Simulation summary

HSE06 gives CoAsP (space group #14) (remark: doubtful: two programs disagree under PBEsol) a refractive index at 589 nm of 4.714 and an extinction coefficient at 589 nm of 1.125.
HSE06 gives a neutral H interstitial in HfPd2Ag (space group P4/mmm) (32-atom cell) a density of states within about 0.4 eV of the Fermi level of 0.273 states/eV per atom.
HSE06 gives a free-standing 2D crystal of CoTeI (space group #59) (layer count 1) a work function of 5.1 eV.
ωB97X gives Ba₄SnS₅ (barium tin sulfide) (space group #87) an onset of strong absorption (10 per μm) of 6.449 eV, a refractive index at 589 nm of 1.977, a refractive index at 193 nm of 2.890 and an extinction coefficient at 193 nm of 0.070.
rVV10 predicts that a free-standing 2D crystal of SiTe (space group #166) (2-layer) has a cleavage energy of 0.4 J/m2.
optB88-vdW gives a (1 0 0)-oriented intermetallic ScHfIr₂ surface (space group #139) (8.8-Å-thick slab) a work function of 4.5 eV.
r²SCAN predicts that MgZnSe₂ (magnesium zinc selenide) (space group #8) has a theoretical widest gap near the Fermi level of 2.365 eV and a theoretical gap between filled and empty levels of 2.365 eV.
r²SCAN predicts that neutral In on the Ir site in IrInO₄ (iridium indium oxide) (space group #14) (supercell of 24 atoms) has a density of states within about 0.4 eV of the Fermi level of 0.494 states/eV per atom.
LDA predicts that the (110) surface of PuRu (space group Pm-3m) (7.0 Å film) (remark: doubtful) has a magnetic moment of 2.1 μB/atom.
HSE06 gives intermetallic TaWCo₄ (space group #186) (remark: doubtful: it includes the strain energy of another functional's geometry) a formation energy of 0.5 eV/atom.
optB86b-vdW predicts that intermetallic TaTiCu₃Ga (space group #38) has a theoretical band gap of 0.0 eV.
PBEsol gives Al₂Ga₂NPAs₂ (space group #5) a shear modulus (Hill average) of 51.12 GPa, a Young's modulus (Hill average) of 129.7 GPa, an energy of mixing from Ga4NPAs2 and Al4NPAs2 in the I-42m structure of -0.302 meV/atom, a Poisson's ratio (Hill average) of 0.268, a Vickers hardness (empirical estimate) of 7.719 GPa and a longitudinal speed of sound in a polycrystal of 6.093 km/s.
Experiment gives undoped CaO (Fm-3m) a band gap of 6.9 eV (direct, optical). evGW0@r²SCAN predicts that a substitutional Cd impurity at the Ca site in CaO (calcium oxide) (1 out of 16) has a theoretical widest gap near the Fermi level of 5.806 eV and a theoretical gap between filled and empty levels of 5.806 eV.
r²SCAN gives the neutral H vacancy (site 7 of 11) in Sc₄H₁₁F (space group #8) (vs. pure elements, 32 atoms/cell) (remark: doubtful: a label or description may not fit the structure that was computed) a formation energy of 0.3 eV.
PBEsol predicts that a substitutional Co impurity at the Ni site in intermetallic Ta₃Ni (space group #223) (1 out of 8) has a density of states within about 0.4 eV of the Fermi level of 0.976 states/eV per atom.
PBEsol predicts that HfV2Ag2 (space group Cmcm) has a formation energy of 0.1 eV/atom.